Simulation summary

With PBEsol, we obtain for 2H-SiC (P63mc) (+3% biaxial strain in the (0001) plane) a transverse elastic wave velocity in the polycrystal of 7.537 km/s and a Debye temperature from elastic wave velocities of 1110 K. Measurements on unstrained SiC (3C, F-43m) find a Debye temperature of 1200 K. Measurements on unstrained SiC (phase not stated) find a transverse speed of sound of 7.3 km/s.
With PBEsol, we obtain for Ba2TeS (P4/mmm) a transverse elastic wave velocity in the polycrystal of 2.083 km/s and a Debye temperature from elastic wave velocities of 206.6 K.
With PBEsol, we obtain for ordered HfSi0.5Ge0.5S (P-4m2, no. 115) a transverse elastic wave velocity in the polycrystal of 3.345 km/s and a Debye temperature from elastic wave velocities of 433.0 K.
Calculations on Zn2SeS (P-4m2) with PET-OMAD-S (machine-learned potential) yield a transverse elastic wave velocity in the polycrystal of 2.521 km/s and a Debye temperature from elastic wave velocities of 305.4 K.
Calculations on Ba3Sr5 (I4/mmm) with PBEsol yield a transverse elastic wave velocity in the polycrystal of 1.211 km/s and a Debye temperature from elastic wave velocities of 106.1 K.
Calculations on Cs2RbI3 (P-3m1, no. 164) with PET-OMAD-S (machine-learned potential) yield a transverse elastic wave velocity in the polycrystal of 1.332 km/s and a Debye temperature from elastic wave velocities of 124.4 K.
Calculations on Mg2TiSiO6 (R3) with PET-OMAD-S (machine-learned potential) yield a transverse elastic wave velocity in the polycrystal of 5.045 km/s and a Debye temperature from elastic wave velocities of 789.6 K.
With PBEsol, we obtain for Mg8PbGe3 (Pm-3m) a transverse elastic wave velocity in the polycrystal of 3.138 km/s and a Debye temperature from elastic wave velocities of 364.4 K.
With PET-OMAD-S (machine-learned potential), we obtain for Mg4Ag4Bi3Sb (P-43m) a transverse elastic wave velocity in the polycrystal of 1.399 km/s and a Debye temperature from elastic wave velocities of 163.3 K.
With PET-OMAD-S (machine-learned potential), we obtain for IrRh (P4/mmm) a transverse elastic wave velocity in the polycrystal of 3.489 km/s and a Debye temperature from elastic wave velocities of 480.3 K.
With PBEsol, we obtain for 4H-zinc sulfide (P63mc, no. 186) (initial space group P63mc) a transverse elastic wave velocity in the polycrystal of 2.861 km/s and a Debye temperature from elastic wave velocities of 355.6 K. In experiments on ZnS (sphalerite, F-43m), the transverse speed of sound is 2.56 km/s. In experiments on ZnS (zincblende, F-43m), the Debye temperature is 339 K (calorimetric, low-temperature limit).
Calculations on Li2MgAg3 (P-3m1, no. 164) with PET-OMAD-S (machine-learned potential) yield a transverse elastic wave velocity in the polycrystal of 1.623 km/s and a Debye temperature from elastic wave velocities of 215.8 K.